| formula | case | method | remark | result |
|---|---|---|---|---|
| a-Al2O3 with OH coverage of 7.2 nm⁻² | Cl atom (bonded to Ti; one of 4 alike) of intact adsorbed TiCl4, at a coverage of 0.90/nm² | PBEsol ΔSCF on r2SCAN+rVV10 geometries | not checked against measurements; one small patch, and a learned potential made the glass; the surface is metastable, as it has a lower form | Cl 2p3/2 BE shift (reference: Cl attached to Ti in TiCl4 vapor) -2.43 eV |
| clean Co(0001) | Cl atom (in Cl2Si; bonded to Si) of reacted Si2Cl6 (split into Cl3Si2 (on Co) and 3 × Cl (on Co)), at a coverage of 1.19/nm² | RPBE ΔSCF on r2SCAN+rVV10 geometries | not checked against measurements; other products may be lower | Cl 2p3/2 core-level shift (CLS) from Cl bound to Si in gas-phase Si2Cl6 after conversion to the vacuum scale by adding the adsorbate-free surface's work function -2.60 eV |
| hydroxylated monoclinic HfO2(-111), with 2.3 terminal OH and 2.3 bridging OH per nm² | Cl atom (bonded to Si, and to Hf of the surface; one of 3 alike) of intact adsorbed Si2Cl6, coverage 0.76 per nm² | PBEsol ΔSCF on r2SCAN+rVV10 geometries | not checked against measurements; partly dissociated, with a bond stretched by over 18%; at best metastable, as a reacted form is lower | Cl 2p3/2 BE shift (reference: Cl attached to Si in Si2Cl6 vapor) -2.83 eV |
| NiAl(110) (clean surface) | Cl atom (bonded to B) of intact adsorbed BCl3, at a coverage of 1.08/nm² | PBEsol ΔSCF on r2SCAN+rVV10 geometries | not checked against measurements | Cl 2p3/2 core-level shift (CLS) from Cl bound to B in gas-phase BCl3 after conversion to the vacuum scale by adding the adsorbate-free surface's work function -3.20 eV |
| clean Rh(111) | Cl atom (in Cl3Hf; bonded to Hf) of the adsorbed product of the step HfCl4 → HfCl3* + Cl*, at a coverage of 1.01/nm² | r2SCAN ΔSCF on r2SCAN+rVV10 geometries | not checked against measurements; the product may have lower forms | Cl 2p3/2 core-level shift (CLS) from Cl bound to Hf in gas-phase HfCl4 after conversion to the vacuum scale by adding the adsorbate-free surface's work function -2.47 eV; Cl 2p3/2 BE shift, initial-state part (adsorbate-free surface WF added, reference: Cl bonded to Hf in gas-phase HfCl4) -0.52 eV; final-state contribution to the Cl 2p3/2 core-level shift relative to Cl bonded to Hf in gas-phase HfCl4, with the work function of the adsorbate-free surface added -1.95 eV |
| clean CoSi2(111) surface with Si–Co–Si trilayer termination | Cl atom (in Cl3Zr; bonded to Zr, and to Si of the surface; one of 2 alike) of reacted ZrCl4 (split into Cl3Zr (on Co and Si) and Cl (on Co and Si)), at a coverage of 0.91/nm² | r2SCAN ΔSCF on r2SCAN+rVV10 geometries | not checked against measurements; other products may be lower | Cl 2p3/2 core-level shift (CLS) from Cl bound to Zr in gas-phase ZrCl4 after conversion to the vacuum scale by adding the adsorbate-free surface's work function -1.97 eV; Cl 2p3/2 BE shift, initial-state part (adsorbate-free surface WF added, reference: Cl bonded to Zr in gas-phase ZrCl4) 0.68 eV; final-state contribution to the Cl 2p3/2 core-level shift relative to Cl bonded to Zr in gas-phase ZrCl4, with the work function of the adsorbate-free surface added -2.65 eV |
| p(2×2)-O/Ir(111) (0.25 ML, fcc hollow) | Cl atom (bonded to Ir of the surface) of reacted PCl3 (split into Cl2P (on Ir and O) and Cl (on Ir)), at a coverage of 0.98/nm² | r2SCAN ΔSCF on r2SCAN+rVV10 geometries | not checked against measurements; other products may be lower | Cl 2p3/2 core-level shift (CLS) from Cl bound to P in gas-phase PCl3 after conversion to the vacuum scale by adding the adsorbate-free surface's work function -3.81 eV; Cl 2p3/2 BE shift, initial-state part (adsorbate-free surface WF added, reference: Cl bonded to P in gas-phase PCl3) -0.83 eV; final-state contribution to the Cl 2p3/2 core-level shift relative to Cl bonded to P in gas-phase PCl3, with the work function of the adsorbate-free surface added -2.98 eV |
| clean Ru(0001) | Cl atom (in Cl3W; bonded to W, and to Ru of the surface; one of 2 alike) of reacted WCl5 (split into Cl3W (on Ru) and 2 × Cl (on Ru)), at a coverage of 0.99/nm² | RPBE ΔSCF on r2SCAN+rVV10 geometries | not checked against measurements; other products may be lower | Cl 2p3/2 core-level shift (CLS) from Cl bound to H in gas-phase HCl after conversion to the vacuum scale by adding the adsorbate-free surface's work function -3.83 eV |
| Si(100)-(2×1), with one NH2 and one H on each dimer, and every NH2 on the same side of the row | Cl atom (no bond to the surface; accepting 2 H bonds from N) of reacted Cl2 (split into Cl (on Si) and Cl (with no bond to the surface)), coverage 0.85 per nm² | r2SCAN ΔSCF on r2SCAN+rVV10 geometries | not checked against measurements; other products may be lower | chemical shift ΔEb of the chlorine 2p3/2 binding energy relative to chlorine bonded to chlorine in Cl2 vapour -6.99 eV; ΔBE_initial(Cl 2p3/2) vs Cl bonded to Cl in gas-phase Cl2 -4.49 eV; Cl 2p3/2 final-state shift with respect to Cl bound to Cl in gas-phase Cl2 -2.50 eV |
| bare monoclinic-phase ZrO2 (-111) substrate | Cl atom (bonded to Zr of the surface) of reacted Si2Cl6 (split into Cl4Si2 (on O and Zr) and 2 × Cl (on Zr)), at a coverage of 0.75/nm² | HSE06 ΔSCF on r2SCAN+rVV10 geometries | not checked against measurements; other products may be lower | Cl 2p3/2 BE shift (reference: Cl attached to Si in Si2Cl6 vapor) -3.44 eV |
| β-Si3N4(0001) surface with 6.0 NH2 and 6.0 NH groups per nm² | Cl atom (in BCl2; bonded to B; one of 2 alike) of the adsorbed product of the step N-H* + BCl3 → N-BCl2* + HCl, at a coverage of 0.67/nm² | HSE06 ΔSCF on r2SCAN+rVV10 geometries | not checked against measurements; the product may have lower forms | Cl 2p3/2 BE shift (reference: Cl attached to B in BCl3 vapor) -2.71 eV |
| MgO(100) (clean surface) | Cl atom (bonded to Hf, and to Mg of the surface; one of 4 alike) of intact adsorbed HfCl4, at a coverage of 0.71/nm² | HSE06 ΔSCF on r2SCAN+rVV10 geometries | not checked against measurements; a bond of the surface opens | Cl 2p3/2 BE shift (reference: Cl attached to Hf in HfCl4 vapor) -2.65 eV |
| amorphous SiO2 after drying, with 1.4 free OH/nm² and exposed, strained Si centers | Cl atom (in Cl3Si; bonded to Si; one of 3 alike) of reacted SiHCl3 (split into Cl3Si (on O) and H (on Si)), at a coverage of 0.69/nm² | r2SCAN ΔSCF on r2SCAN+rVV10 geometries | not checked against measurements; one small patch, and a learned potential made the glass; the surface is metastable, as it has a lower form; other products may be lower | Cl 2p3/2 BE shift (reference: Cl attached to Si in SiHCl3 vapor) -0.56 eV; initial-state term of ΔEB(Cl 2p3/2) relative to Cl attached to Si in SiHCl3 gas -0.04 eV; final-state effect on the Cl 2p3/2 core-electron binding energy shift from Cl bonded to Si in gaseous SiHCl3 -0.52 eV |
| TiN(100) (clean surface) | Cl atom (bonded to B, and to Ti of the surface; one of 3 alike) of intact adsorbed BCl3, at a coverage of 0.86/nm² | PBEsol ΔSCF on r2SCAN+rVV10 geometries | not checked against measurements | Cl 2p3/2 core-level shift (CLS) from Cl bound to B in gas-phase BCl3 after conversion to the vacuum scale by adding the adsorbate-free surface's work function -3.92 eV |
| bare Cu(111) | Cl atom (in CCl2; bonded to C, and to Cu of the surface; one of 2 alike) of reacted CCl4 (split into CCl2 (on Cu) and 2 × Cl (on Cu)), coverage 1.14 per nm² | RPBE ΔSCF on r2SCAN+rVV10 geometries | not checked against measurements; other products may be lower | Cl 2p3/2 core-level shift (CLS) from Cl bound to C in gas-phase CCl4 after conversion to the vacuum scale by adding the adsorbate-free surface's work function -2.49 eV |
| bare RuAl(110) | Cl atom (bonded to Al and 2 Ru of the surface) of reacted ClF3 (split into Cl (on Al and Ru), F (on Al and Ru) and 2 × F (on Al)), coverage 1.00 per nm² | RPBE ΔSCF on r2SCAN+rVV10 geometries | not checked against measurements; other products may be lower | ΔBE(Cl 2p3/2) vs. Cl bonded to 3 F in gas-phase ClF3, after adding the work function Φ of the adsorbate-free surface -9.06 eV |
| a-InGaZnO4 with OH coverage of 6.9 nm⁻² | Cl atom (bonded to Ga of the surface; accepting 2 H bonds from O) of reacted SiCl4 (split into Cl3Si (on O) and Cl (on Ga)), at a coverage of 0.86/nm² | PBEsol ΔSCF on r2SCAN+rVV10 geometries | not checked against measurements; one small patch, and a learned potential made the glass; the surface is metastable, as it has a lower form; other products may be lower | Cl 2p3/2 BE shift (reference: Cl attached to Si in SiCl4 vapor) -3.64 eV |
| Mo(110)-(2×1)-O (θ = 1/2, 3-fold hollow sites) | Cl atom (bonded to Ta, and to 2 Mo of the surface; one of 2 alike) of intact adsorbed TaCl5, at a coverage of 0.89/nm² | r2SCAN ΔSCF on r2SCAN+rVV10 geometries | not checked against measurements; at best metastable, as a reacted form is lower | Cl 2p3/2 XPS chemical shift from Cl in the 2.32 Å Cl–Ta bond of gas-phase TaCl5 (work function of the adsorbate-free surface added) -1.55 eV; initial-state part of the Cl 2p3/2 shift (relative to Cl bonded to Ta in gaseous TaCl5, 2.32 Å from its heavy neighbour, after adding the adsorbate-free surface's work function) 0.81 eV; final-state (screening) part of the Cl 2p3/2 shift (relative to Cl bonded to Ta in gaseous TaCl5, 2.32 Å from its heavy neighbour, after adding the adsorbate-free surface's work function) -2.36 eV |
| clean (010)-oriented NiSi surface (Pnma convention, b shorter than a and c) | Cl atom (in Cl3MoO; bonded to Mo, and to Ni of the surface; one of 2 alike) of reacted MoOCl4 (split into Cl3MoO (on Ni and Si) and Cl (on Si)), at a coverage of 0.89/nm² | RPBE ΔSCF on r2SCAN+rVV10 geometries | not checked against measurements; the thin slab distorts; the surface is metastable, as it has a lower form; other products may be lower | Cl 2p3/2 core-level shift (CLS) from Cl bound to Mo in gas-phase MoOCl4 after conversion to the vacuum scale by adding the adsorbate-free surface's work function -3.00 eV |
| bare, unpassivated (101) surface of the anatase polymorph of TiO2 | Cl atom (bonded to Ti of the surface) of reacted SiMe3Cl (split into C3H9Si (on O) and Cl (on Ti)), at a coverage of 0.86/nm² | HSE06 ΔSCF on r2SCAN+rVV10 geometries | not checked against measurements; other products may be lower | Cl 2p3/2 core-electron binding energy (CEBE) shift referenced to Cl attached to Si in an isolated Si(CH3)3Cl molecule -2.10 eV |
| ZnO(0001) (wurtzite, hydroxylated, 5.6 bridging OH/nm²) | Cl atom (bonded to Mo, and to Zn of the surface; Cl-Mo 2.48 Å, Cl-surface Zn 2.42 Å) of intact adsorbed MoO2Cl2, at a coverage of 0.92/nm² | r2SCAN ΔSCF on r2SCAN+rVV10 geometries | not checked against measurements; the slab has an unscreened polarization field; partly dissociated, with a bond stretched by over 18%; a bond of the surface opens | Cl 2p3/2 BE shift (reference: Cl attached to Mo in MoO2Cl2 vapor) -4.09 eV; initial-state term of ΔEB(Cl 2p3/2) relative to Cl attached to Mo in MoO2Cl2 gas -2.67 eV; final-state effect on the Cl 2p3/2 core-electron binding energy shift from Cl bonded to Mo in gaseous MoO2Cl2 -1.42 eV |
| bare Al(111) | Cl atom (bonded to Si, and to Al of the surface; one of 2 alike) of intact adsorbed SiH2Cl2, coverage 0.91 per nm² | RPBE ΔSCF on r2SCAN+rVV10 geometries | not checked against measurements; partly dissociated, with a bond stretched by over 18%; at best metastable, as a reacted form is lower | Cl 2p3/2 core-level shift (CLS) from Cl bound to Si in gas-phase SiH2Cl2 after conversion to the vacuum scale by adding the adsorbate-free surface's work function -3.57 eV |